DFT results

V₂AlC MAX phase by DFT-PBEsol => unit-cell edge length a 2.880 Å, cell length c 13.02 Å; vs observed: a = 2.91, c = 13.1 Å (MAX phase, single crystal)